First-principles data

Crystal & System & Theory & Remark & Result \\
\hline
(101) surface of α-cristobalite SiO$_2$ bearing 2.4 trimethylsiloxy and 2.4 OH groups per square nanometer & C atom (in a molecule with no bond to the surface; bonded to 3 H and N; C-N 1.46 Å) of intact adsorbed Sn(NMe2)4, coverage 0.61 per nm² & HSE06 ΔSCF on r2SCAN+rVV10 geometries & not checked against measurements; one of several forms of this termination; at best metastable, as a reacted form is lower & C 1s BE shift vs. C bonded to 3 H and N in Sn(NMe2)4(g) -1.22 eV \\
hydroxylated α-Al2O3(0001), with 15.3 bridging OH per nm² & C atom (bonded to 3 H and N; one of 8 alike) of intact adsorbed Zr(NMe2)4, coverage 0.73 per nm² & r2SCAN ΔSCF on r2SCAN+rVV10 geometries & not checked against measurements & core-electron binding-energy shift, C 1s, relative to C bonded to 3 H and N in Zr(NMe2)4 gas, averaged over 8 such sites -1.21 eV; initial-state part of the C 1s shift (relative to C bonded to 3 H and N in gaseous Zr(NMe2)4, a mean over 8 such atoms) -0.31 eV; screening contribution to the C 1s CLS vs. C bonded to 3 H and N in gas-phase tetrakis(dimethylamido)zirconium, mean of 8 such atoms -0.90 eV \\
hydroxylated monoclinic HfO2(001), with 7.6 bridging OH per nm² & C atom (bonded to 3 H and C) of intact adsorbed EtOH, coverage 0.95 per nm² & r2SCAN ΔSCF on r2SCAN+rVV10 geometries & not checked against measurements & C 1s XPS binding-energy shift relative to C bonded to 3 H and C in ethanol vapor -0.14 eV; initial-state part of the C 1s shift (relative to C bonded to 3 H and C in gaseous EtOH) 0.98 eV; final-state (screening) part of the C 1s shift (relative to C bonded to 3 H and C in gaseous EtOH) -1.12 eV \\